Simulation summary

crystal & symmetry & case & theory & remark & result \\
\hline
the Σ31 (651)[-111] symmetric tilt grain boundary in diamond-cubic Si & - & - & GGA-PBEsol & from thin grains and few k-points, so it can be tenths of an eV off; may depend on the cell's size & EHO − E_VBM(bulk) -0.04 eV; lowest unoccupied level measured from the bulk CBM 0.20 eV \\
surface reaction CH3CH2CH2CH2_ads → CH3CH2CH2CH_ads + H_ads on single-crystal Ni(111) & - & - & optB88-vdW//rev-vdW-DF2 & not checked against measurements & reaction energy with each species adsorbed separately -0.22 eV \\
amorphous Al2O3 film surface with an areal OH density of 7.2/nm² & - & MoO2Cl2 adsorbed on a full inhibitor layer of phenol (bound by phenol + OH* → C6H5O* + H2O; 3.6 per nm²), less one molecule per cell,, 1.11 nm² cell & HSE06-D3(BJ)//r2SCAN+rVV10 & not checked against measurements; one patch of a glass that a learned potential made; the slab has a lower form & ΔE_ads for the molecularly adsorbed state (negative = stable) -1.15 eV \\
CHOH* dissociation to CH* + OH* on Si-terminated TiSi2 (C54) (111) & - & - & rev-vdW-DF2 & - & transition-state C–O bond length for the bond being broken 1.87 Å; imaginary frequency of the transition state (magnitude, rigid slab) 368 cm-1; total net Bader charge of the adsorbed species in the TS geometry -1.58 e; ZPE difference between transition state and initial state -0.07 eV \\
orthorhombic nickel silicide (NiSi) & Pnma, orthorhombic & S trapped at a vacancy of Ni, S next to 4 Si and 1 Ni, including the vacancy's formation, S taken from S2 gas, removed Ni referred to the pure element & r²SCAN & not checked against measurements & dissolution energy neglecting zero-point vibrations 2.97 eV; zero-point-corrected energy of solution ΔE_sol 3.00 eV \\
amorphous InGaZnO4 with 6.9 OH per nm² & - & reaction O-Ta(NtBu)(NEt2)2* + H2O → O-Ta(NtBu)(NEt2)(OH)* + HNEt2 (co-reactant's ligand exchange; following O-H* + Ta(NtBu)(NEt2)3 → O-Ta(NtBu)(NEt2)2* + HNEt2; the grafted Ta is bonded to two O of the surface), 1.16 nm² cell & HSE06-D3(BJ)//r2SCAN+rVV10 & r2SCAN+rVV10 missed its lab check on barriers; a higher saddle may lie on the way; one patch of a glass that a learned potential made; the reference surface relaxed to a lower form & Ea (relative to the adsorbed state) 0.93 eV; apparent activation energy (TS relative to the separated reactants) -0.01 eV; reverse reaction barrier relative to the adsorbed product state 0.68 eV \\
baddeleyite (ZrO2) & - & H at an interstitial site (H_i), charge 0, spin 1/2, about C1 symmetry, nucleus: H with 1 O at 0.98 Å and 1 Zr at 2.36 Å, part of the defect, 2.36 Å from the atom with the most spin & HSE & this charge is never the stable one & ¹H HFC Axx (principal value of smallest magnitude) 3.36 MHz; median-magnitude eigenvalue of A(¹H) 4.25 MHz; strongest principal component of the ¹H hyperfine interaction 11.2 MHz \\
amorphous SiO2 film surface with an areal OH density of 4.1/nm² & - & reaction O-[C3H9Si]* + ZrCl4 → O-ZrCl3* + [C3H9Si]Cl at a full inhibitor layer of (dimethylamino)trimethylsilane (bound by SiMe3(NMe2) + H* → SiC3H9* + C2H7N; 2.8 per nm²), 1.45 nm² cell, gas at 10 Pa & transition-state theory on optB88-vdW//r2SCAN+rVV10 & not checked against measurements; one patch of a glass that a learned potential made; the slab has a lower form; with estimated vibrations & lg(k/s⁻¹) for the reaction starting from the adsorbed state, 250 °C -4.4 \\
polar orthorhombic (Pca21) HfO2 with Gd on 12.5% of the cation sites and Nb on 12.5% of the cation sites & - & stress-free, one quasi-random Hf24Gd4Nb4O64 cell, uniform polarization reversal with the polar and spacer layers swapping roles & r2SCAN+rVV10 & 4f levels left out & volume per cation site at the transition state 34.03 Å³; calculated band-gap energy (at the transition state) 3.63 eV \\
RuO3 adsorbed on Ru(0001) & - & - & detailed balance with unit sticking on optB88-vdW//rev-vdW-DF2 & the same calculation in rev-vdW-DF2 missed its lab check on binding energies & common logarithm of the desorption rate coefficient k_des in s⁻¹ at 200 °C -32.8; common logarithm of the desorption rate coefficient k_des in s⁻¹ at 300 °C -23.9; common logarithm of the desorption rate coefficient k_des in s⁻¹ at 400 °C -17.7 \\
attack by OH⁻(aq) on the SiON model cluster Si(OSiH3)2(NH2)-OSiH3 with rupture of the Si–O bond & - & 3 further explicit waters, etchant at 1 mol/L, associative path & r2SCAN-D4/SMD//B3LYP-D4 & this method missed its lab check & largest free energy barrier at 25 °C measured from the reactants or any preceding minimum 42.1 kJ mol⁻¹; decadic logarithm of the Eyring–Polanyi rate per bond in s⁻¹ at 25 °C with etchant at 1 mol dm⁻³ 5.4 \\
electron-induced loss of a singly charged chlorine cation from gas-phase SiCl2(NCO) leaving neutral SiCl(NCO) and 2 free electrons & - & - & B2GP-PLYP-D3(BJ)//ωB97X-D3(BJ) & not checked against measurements & thermochemical threshold Eth(0 K) 15.77 eV \\
ALD surface step HCOOH* + F* → HCOO* + HF* on Mo(110) with 10.7 nm⁻² of preadsorbed F & - & 1.12 nm² cell & harmonic transition-state theory on r2SCAN+rVV10//rev-vdW-DF2 & the same calculation in rev-vdW-DF2 missed its lab check on clean surfaces' barriers; the layer rearranges into a higher form than its reference, and a lower one may exist; the layer has a lower arrangement that the search missed & lg(kf/s⁻¹) at 200 °C, site-normalised, unit coverages 7.7; lg(kf/s⁻¹) at 300 °C, site-normalised, unit coverages 8.6; lg(kf/s⁻¹) at 400 °C, site-normalised, unit coverages 9.2 \\
gas-phase dissociation AsCl2(NHMe) → AsCl(NHMe) + Cl & - & - & ωB97M-V//ωB97X-D3(BJ) & not checked against measurements & bond dissociation energy D_0 3.34 eV \\
adsorbed SF4 on hydroxylated anatase-TiO2(001), 4.7 terminal OH/nm² & - & coverage 0.78 per nm², intact & r2SCAN+rVV10 & the real surface's reconstruction is left out; at best metastable, as a reacted form is lower in r2SCAN+rVV10 & net Bader charge of the adsorbate -0.07 e; adsorption-induced vacuum level shift 0.16 eV \\
a free-standing (001) film of 12 cation layers cut from polar orthorhombic (Pca21) Hf0.5Zr0.5O2 & - & polar axis c, Hf and Zr in alternate planes, with 1 × (OH⁻ added on the positive face and H⁺ added on the negative face) per 26 Å² cell & PBEsol on r2SCAN+rVV10 geometries & not checked against measurements; sensitive to the arrangement of H & difference in vacuum energy level, positively poled face minus negatively poled face 0.55 eV \\